HSE06 predicts that F8NaPu2 [P-1] has a theoretical direct band gap of 0.30 eV.
r²SCAN+U predicts that Ga2MgMnO6 [R3] has a cell volume per atom of 10 Å3/atom.
HSE06 predicts that C4H11Br2N [Pnma] has a theoretical direct band gap of 5.51 eV, a theoretical band gap including spin-orbit coupling of 5.38 eV and a theoretical Eg^dir (with SOC) of 5.38 eV.
r²SCAN+rVV10 gives BiIn4Te2 [I4_1/amd] a N(EF) with SOC of 0.40 per eV per atom.
r2SCAN predicts that GeLi4SnZn2 [P-4m2] has a first-neighbor distance r(Li–Ge) of 2.67 Å, a minimum Li–Li interatomic distance of 2.67 Å, a first-neighbor distance r(Li–Zn) of 2.68 Å and a first-neighbor distance r(Zn–Sn) of 2.77 Å.
r²SCAN+rVV10 gives Cl4Gd4Os [C2/c] a conduction-band effective mass of 5.00 m₀.
r²SCAN+rVV10 predicts that IrLa6Te2 [P-62m] has a fractional change in magnetic moment per fractional change in volume of 5.49 and a K of 52.6 GPa.
r²SCAN+rVV10 gives Cl2La3Si3 [C2/m] an average net Bader charge per La atom of 1.56 e, an average net Bader charge per Si atom of -1.02 e and an average net Bader charge per Cl atom of -0.80 e.
r2SCAN predicts that BaIr2N2Yb [P-4m2] has a cell volume per atom of 18 Å3/atom.
r²SCAN+rVV10 gives BaSnBi [Immm] a N(EF) with SOC of 0.36 per eV per atom.
r2SCAN predicts that FeNi3Zn [C2/m] has a number of electrons in occupied 3d states per Fe atom of 6.6, a normalized first moment of the occupied Fe 3d projected density of states about EF of -3.40 eV, a number of electrons in occupied 3d states per Ni atom of 8.9, a normalized first moment of the occupied Ni 3d projected density of states about EF of -2.17 eV, a number of electrons in occupied 3d states per Zn atom of 10 and a normalized first moment of the occupied Zn 3d projected density of states about EF of -7.59 eV.
Experiment gives InLiS2 (Pna21) a refractive index of 2.4208 (single crystal, at 425 nm, greatest principal value, as-grown) and a refractive index of 2.3472 (single crystal, at 425 nm, least principal value, as-grown). r²SCAN shifted to the HSE06 gap gives beta-NaFeO2-type InLiS2 a refractive index na at 589 nm of 2.25, a refractive index nb at 589 nm of 2.25 and a n (E ∥ c, λ = 589 nm) of 2.26.
r²SCAN+rVV10 predicts that Br8Cs3HgTl3 [R-3m] has an energy above hull (E_hull) of 74 meV atom⁻¹, an atomisation energy per atom of 2.72 eV/atom, a mass per unit volume of 4.85 g/cm³ and a formation energy E_f calculated with spin–orbit coupling (SOC) of -1.219 eV/atom.
r2SCAN gives Na2O6TeTh [R-3] a first-neighbor distance r(Te–O) of 1.93 Å, a first-neighbor distance r(Th–O) of 2.29 Å and a first-neighbor distance r(Na–O) of 2.39 Å.
r2SCAN predicts that O5Sc2Se2Ti2 [I4/mmm] has an energy offset between the first and second valence bands of 0.00 eV.
r2SCAN predicts that AgAu4Y [P6/mmm] has a formation energy from the elements of -0.5 eV/atom.